Simulation summary

With DFT (r2SCAN), we obtain for CoSn$_3$ (P2$_1$/m, monoclinic) a field gradient Vzz (Co) of -3.10 ×10²¹ V/m², a field gradient's asymmetry (Co) of 0.57, a quadrupole coupling size (Co) of 31.5 MHz and a highest NQR line (Co) of 6.52 MHz.

With r2SCAN+U, we obtain for Cu$_2$NpRuO$_8$ (Cmmm, orthorhombic) a field gradient Vzz (Cu) of 16.6 ×10²¹ V/m², a field gradient's asymmetry (Cu) of 0.10, a quadrupole coupling size (Cu) of 88.6 MHz, a highest NQR line (Cu) of 44.4 MHz, a field gradient Vzz (Ru) of -1.89 ×10²¹ V/m² and a field gradient's asymmetry (Ru) of 0.05.